{"compound": "ordered Ge0.125Si0.875", "space_group": "P-43m, no. 215", "method": "G₀W₀@r2SCAN", "calculated target G0W0 bandgap for the scissors-shifted spectrum [eV]": 1.12, "calculated Eg^QP (G₀W₀) [eV]": 1.12}
{"compound": "Zn3Te2Se", "space_group": "Cc, no. 9", "method": "G₀W₀@r2SCAN", "calculated target G0W0 bandgap for the scissors-shifted spectrum [eV]": 2.47, "calculated Eg^QP (G₀W₀) [eV]": 2.47}
{"compound": "rhombohedral FeBiO3", "space_group": "R3c, no. 161", "system": "gap: G0W0, wavelength: 193, thickness: 500", "method": "G₀W₀@r2SCAN", "remark": "by VASP", "calculated target G0W0 bandgap for the scissors-shifted spectrum [eV]": 2.85}
{"compound": "GeSi3", "space_group": "P-4m2", "method": "G₀W₀@r2SCAN", "calculated target G0W0 bandgap for the scissors-shifted spectrum [eV]": 1.07, "calculated Eg^QP (G₀W₀) [eV]": 1.07}
{"compound": "MoAl2O6", "space_group": "P42/mnm, no. 136", "method": "G₀W₀@r2SCAN", "calculated target G0W0 bandgap for the scissors-shifted spectrum [eV]": 2.49, "calculated Eg^QP (G₀W₀) [eV]": 2.49}
{"compound": "Mg3SeS2", "space_group": "Cc, no. 9", "method": "G₀W₀@r2SCAN", "calculated target G0W0 bandgap for the scissors-shifted spectrum [eV]": 5.13, "calculated Eg^QP (G₀W₀) [eV]": 5.13}
{"compound": "InZnAsSe", "space_group": "R3m, no. 160", "method": "G₀W₀@r2SCAN", "calculated target G0W0 bandgap for the scissors-shifted spectrum [eV]": 1.16, "calculated Eg^QP (G₀W₀) [eV]": 1.16}
{"compound": "MgGa2GeN4", "space_group": "I-42m", "method": "G₀W₀@r2SCAN", "calculated target G0W0 bandgap for the scissors-shifted spectrum [eV]": 3.81, "calculated Eg^QP (G₀W₀) [eV]": 3.81}
{"compound": "ZnHgMg2Se4", "space_group": "I-42m, no. 121", "method": "G₀W₀@r2SCAN", "calculated target G0W0 bandgap for the scissors-shifted spectrum [eV]": 2.55, "calculated Eg^QP (G₀W₀) [eV]": 2.55}
{"compound": "ZnBa2Sb2", "space_group": "Ibam, no. 72", "method": "G₀W₀@r2SCAN", "calculated target G0W0 bandgap for the scissors-shifted spectrum [eV]": 0.97, "calculated Eg^QP (G₀W₀) [eV]": 0.97}
{"compound": "ordered Mg0.75Zn0.25Te", "space_group": "P-43m, no. 215", "method": "G₀W₀@r2SCAN", "calculated target G0W0 bandgap for the scissors-shifted spectrum [eV]": 3.48}
{"compound": "Mg3Te2Se", "space_group": "R-3m, no. 166", "method": "G₀W₀@r2SCAN", "calculated target G0W0 bandgap for the scissors-shifted spectrum [eV]": 2.49, "calculated Eg^QP (G₀W₀) [eV]": 2.49}
{"compound": "ZnCdMg2Se4", "space_group": "I-42m, no. 121", "method": "G₀W₀@r2SCAN", "calculated target G0W0 bandgap for the scissors-shifted spectrum [eV]": 3.30, "calculated Eg^QP (G₀W₀) [eV]": 3.30}
{"compound": "SnGa4Sb2Se", "space_group": "I-42m, no. 121", "method": "G₀W₀@r2SCAN", "calculated target G0W0 bandgap for the scissors-shifted spectrum [eV]": 0.49, "calculated Eg^QP (G₀W₀) [eV]": 0.49}
{"compound": "ordered Mg0.2Zn0.8Te", "space_group": "P3m1, no. 156", "method": "G₀W₀@r2SCAN", "calculated target G0W0 bandgap for the scissors-shifted spectrum [eV]": 2.64, "calculated Eg^QP (G₀W₀) [eV]": 2.64}
{"compound": "B4 MgS", "method": "G₀W₀@r2SCAN", "calculated target G0W0 bandgap for the scissors-shifted spectrum [eV]": 5.60, "calculated Eg^QP (G₀W₀) [eV]": 5.60}
{"compound": "Ga4GeSb2Se", "space_group": "I-42m, no. 121", "method": "G₀W₀@r2SCAN", "calculated target G0W0 bandgap for the scissors-shifted spectrum [eV]": 0.61, "calculated Eg^QP (G₀W₀) [eV]": 0.61}
{"compound": "Be2ZnSe3", "space_group": "Cc, no. 9", "method": "G₀W₀@r2SCAN", "calculated target G0W0 bandgap for the scissors-shifted spectrum [eV]": 4.14, "calculated Eg^QP (G₀W₀) [eV]": 4.14}
{"compound": "rutile SnO2", "space_group": "P42/mnm, no. 136", "system": "gap: G0W0, wavelength: 193, thickness: 500", "method": "G₀W₀@r2SCAN", "calculated target G0W0 bandgap for the scissors-shifted spectrum [eV]": 3.31, "measured": "band gap = 3.5 eV (n-type electrode)"}